Calculated properties

crystal; symmetry; case; method; remark; result
anion dissociation (CrOCl3⁻ → CrOCl2 + Cl⁻, gas phase); -; -; ωB97M-V//ωB97X-D3(BJ); "not checked against measurements; unsure, as CCSD(T) disagrees"; reaction energy for dissociation at 0 K 3.02 eV
amorphous InGaZnO_x (In/Ga/Zn molar ratio 5/1/3); -; "O vacancy (charge +1; the missing O was bonded to 4 In; nearest metals In at 2.0 Å, In at 2.3 Å, In at 2.4 Å, In at 2.6 Å and In at 3.7 Å)"; HSE06 hybrid DFT; "not checked against measurements; a learned potential made the glass; it may ionize in a larger cell"; energy above the average of the two neighbouring charge states (positive values indicate a form that is never stable) 0.45 eV
gas-phase reaction Co(acac)3 + H2O → Co(OH)(acac)2 + Hacac; -; acac: acetylacetonato; transition-state theory on ωB97M-V; "not checked against measurements; the saddle lies below the separated products; a ground state's spin is unsure; the products need a change of spin; the barrier from the reactants' complex may be much higher"; "base-10 logarithm of the per-molecule reaction rate in s⁻¹ at 200 °C and p(co-reactant) = 100 Pa -9.6; base-10 logarithm of the per-molecule reaction rate in s⁻¹ at 300 °C and p(co-reactant) = 100 Pa -7.4; base-10 logarithm of the per-molecule reaction rate in s⁻¹ at 400 °C and p(co-reactant) = 100 Pa -5.9"
F + Tc system (two neutral atoms in free space); -; lowest state found, a positive value means Tc is the positive end of the dipole; scalar-relativistic r²SCAN; -; "permanent dipole moment (PDM) at R = 0.5 Å -2.33 D; permanent dipole moment (PDM) at R = 0.6 Å -1.73 D; permanent dipole moment (PDM) at R = 0.7 Å -2.42 D; permanent dipole moment (PDM) at R = 0.8 Å -3.42 D; permanent dipole moment (PDM) at R = 0.9 Å -3.97 D; permanent dipole moment (PDM) at R = 1 Å -3.80 D"
gaseous ZnMe(StBu); -; name: (tert-butanethiolato)(methyl)zinc; ωB97X-D3(BJ); -; "centre-to-ligand Zn–C distance 1.938 angstrom; Zn–S distance 2.165 angstrom; bond angle ∠(C–Zn–S) 180 deg"
substitutional C on the Si site 0.5 Å below the Si/Ti-terminated C54-TiSi2(131) surface; -; axis convention a < b < c; BEEF-vdW on rescaled rev-vdW-DF2 geometries; "the same calculation in rev-vdW-DF2 missed its lab check on pure metals; a host atom moved far off its site"; "substitution energy of C for Si (C referenced to gas-phase CH4 minus 2 H2, Si to solid Si) 2.81 eV; seg. energy (ref. like site at depth 4.6 Å, negative favors this site) -1.41 eV"
PdBaGe3; I4mm, #107; r2SCAN-optimized geometry; DFT (PBEsol); -; mean Fermi velocity v_F 7.94 ×10⁵ m/s
amorphous SiO2 with 4.1 OH per nm²; -; reaction OH* + CF3C2H4SH → C3H4F3S* + H2O, 1.45 nm² cell; HSE06-D3(BJ)//r²SCAN+rVV10; "r2SCAN+rVV10 missed its lab check on barriers; an unconfirmed saddle; one patch of a glass that a learned potential made; the slab has a lower form"; "activation barrier from the adsorbed state 1.43 eV; ΔE_TS (vs. separated reactants) 0.67 eV"
gaseous Nb(OEt)3; -; name: triethoxoniobium; PBE0-D3(BJ)//ωB97X-D3(BJ); -; singlet–triplet splitting ΔE_ST (triplet minus singlet, no ZPE) 0.14 eV
dmap adsorbed on Ni-terminated δ-Ni2Si(100) (axes b < a < c); -; dmap: 1-dimethylamino-2-propoxide; r²SCAN+rVV10//rev-vdW-DF2; the same calculation in rev-vdW-DF2 missed its lab check; formation energy with CH4(g), H2O(g), NH3(g) and H2(g) as reference species 2.89 eV
hcp-Ru(11-20) slab with one H atom adsorbed per supercell; -; simulation cell covering 80 Å² of surface; PBEsol + Boltzmann transport; the same calculation in r2SCAN missed its lab check; "drift-momentum loss fraction 1 − p on electron scattering (specular = 0) 0.669; resistivity increase due to surface scattering times film thickness, per surface, for thick films, averaged over the direction of current flow 5.17 μΩ cm nm; (ρ − ρ_bulk)·d per surface of a thick film, current parallel to [0001] 2.74 μΩ cm nm; (ρ − ρ_bulk)·d per surface of a thick film, current parallel to [1-100] 7.62 μΩ cm nm; diffuse scattering cross-section per defect, σ_diff 4.1 Å²; resistivity-thickness product increment from surface defects, per unit areal density (1 nm⁻²), referenced to the clean surface 0.32 μΩ cm nm"
initially bare amorphous InGaZnO4, after replacing 0.9 O per nm² by S; -; 1.16 nm² cell; r²SCAN+rVV10; "from a provisional projection; one patch of a glass that a learned potential made"; "bond-averaged S-Zn ICOHP for added S atoms with Zn coordination number 3 -2.63 eV; ICOBI_avg (S–Zn) for added S with 3 S–Zn bonds 0.44"
the gas-phase reaction Ga(GeH3)Cl2 → GaCl2 + GeH3; -; -; PBE0-D3(BJ); not checked against measurements; "bond-breaking enthalpy at 298 K 269.5 kJ mol⁻¹; entropy of reaction, ΔS_rxn (T = 298 K, P = 1 bar) 148 J/(mol K)"
a-Al2O3 with OH coverage of 7.2 nm⁻²; -; "Cl atom (bonded to Si; accepting an H bond from O) of intact adsorbed SiHCl3, coverage 0.90 × 10¹⁴ cm⁻²"; r²SCAN ΔSCF on r²SCAN+rVV10 geometries; "not checked against measurements; one small patch, and a learned potential made the glass; the surface is metastable, as it has a lower form; at best metastable, as a reacted form is lower; a bond of the surface opens"; "ΔE_B(Cl 2p3/2) relative to Si-bonded Cl in SiHCl3 gas -2.95 eV; initial-state contribution to the Cl 2p3/2 core-level shift relative to Cl bonded to Si in gas-phase SiHCl3 -1.69 eV; final-state contribution to the Cl 2p3/2 core-level shift relative to Cl bonded to Si in gas-phase SiHCl3 -1.26 eV"
the reactant complex of the gas-phase oxidative addition RhCl(CO)2 + HI → RhHClI(CO)2; -; singlet; r²SCAN-D4//ωB97X-D3(BJ); not checked against measurements; H(298 K) − ΣH(free reactants, 298 K) -73.5 kJ mol⁻¹
single Mo adatom on 1L-MoTe2; -; -; HSE06+D3(BJ)//r²SCAN+rVV10; "the same calculation in r2SCAN+rVV10 missed its lab check on metal adatoms; the adatom is metastable, as it's lower once it enters or rearranges the surface; functionals disagree on its spin"; E_b of the adatom relative to the free atom (negative = bound) -1.404 eV
amorphous InGaZnO_x (In/Ga/Zn molar ratio 10/1/1); -; "O atom (bonded to 4 In; 2.99 Å from the defect) at an O vacancy (charge +2; the missing O was bonded to 3 In and 1 Zn; nearest metals In at 2.5 Å, In at 2.5 Å, In at 2.6 Å, Zn at 2.7 Å and In at 3.3 Å)"; r2SCAN meta-GGA; "not checked against measurements; a learned potential made the glass; without the cell's charged background, about 0.2 eV higher per unit of positive charge; with the core hole its sign may differ"; "O 1s XPS binding energy shift (initial-state approximation) referenced to the mean of all O sites in the defect-free film 0.12 eV; initial-state contribution to the O 1s binding energy shift, referenced to the same atom with no defect present -0.10 eV"
ZrO2:Mn (Pca2₁, 3.12% cation-site substitution, 1.56% of O sites vacant for charge balance); -; cell and ions relaxed to zero stress, single Zr31MnO63 SQS cell; DFT (PBEsol); not checked against measurements; "a-axis length 5.251 angstrom; cell length b 5.047 angstrom; unit-cell parameter c 5.082 angstrom"
aqueous conversion of [WO2(C2H4O2)2(OH)2] (distorted octahedral, singlet, ligand bound by 2 carboxyl O, protonated at carboxyl O ×2) to [WO(C2H3O2)(C2H4O2)(OH)3] (octahedral, singlet, ligand bound by 2 carboxyl O, protonated at carboxyl O); -; "balanced by liquid water; ligand, in any protonation state: acetate"; LC-ωPBE-D3(BJ)/SMD//B3LYP-D4 with no outer waters; not checked against measurements; standard Gibbs free energy change at 25 °C 9.2 kJ mol⁻¹
amorphous InGaZnO_x (In/Ga/Zn molar ratio 1/4/1); -; "Ga atom (neighbours O at 1.87, 1.88, 2.03 and 2.08 Å; H at 1.56 Å; nearest metal Ga at 2.90 Å; 1.56 Å from the defect) at an O vacancy holding one H (charge -1; as H on metal; the missing O was bonded to 3 Ga; nearest metals Ga at 1.5 Å, Ga at 1.6 Å, Ga at 2.1 Å, Ga at 2.7 Å and Ga at 3.4 Å)"; r2SCAN meta-GGA; "such values missed their lab check; a learned potential made the glass; metals trap two of the electrons, and in HSE06 such forms are almost never as stable as charge +1"; "⁷¹Ga quadrupolar coupling constant C_Q 36.5 MHz; EFG tensor asymmetry 0.65"
transition structure for formation of ReHCl4 and SiH3SiH2Cl via gas-phase ligand exchange of ReCl5 with Si2H6; -; on the triplet surface; ωB97X-D3(BJ); -; "imaginary frequency ν‡ (absolute value) 136 1/cm; internuclear distance R(Re–Si) of the additional bond between the two reactant fragments 3.03 angstrom; Mayer bond order (MBO) of the additional Re–Si bond linking the reactants 0.21; internuclear distance R(Cl–Si) of the additional bond between the two reactant fragments 2.89 angstrom; Mayer bond order (MBO) of the additional Cl–Si bond linking the reactants 0.16; Σq_Hirshfeld (atoms of reactant 1) -0.06 e"
Al3Pd2; P-3m1, #164; V_PdV_Al; r²SCAN + transition-state theory with r²SCAN vibrations; "this method missed its lab check on diffusion in compounds; a lower path may exist; an unusually large prefactor, for which the harmonic approximation is untested"; log10 D_d ∥ c (defect diffusivity in cm²/s, T = 300 °C) -14.0
NiAl(110) with 1.1 F per nm² on its terrace; -; etch step *Al + *F → AlF(g) (the Al is an adatom, and takes F from the terrace), periodic surface cell, 0.92 nm² in area; r²SCAN+rVV10; another form of the site takes a further ligand with no barrier; "zero-point energy correction to the barrier height -0.01 eV; zero-point contribution to ΔE_rxn to the separated products -0.03 eV"
cobalt at the coincidence-lattice interface of ruthenium (0001) with the titanium-terminated (111) face of TiN; -; solute occupying the most open Ru site, one per 1.01 nm², surface cells matched 16:13, rotated by 13.9°, TiN strained 0.3% and 0.3%; r2SCAN meta-GGA; "not checked against measurements; an idealized interface, with no sites tried inside the TiN"; energy change on moving the solute from a substitutional site in bulk Ru to the segregation site -0.23 eV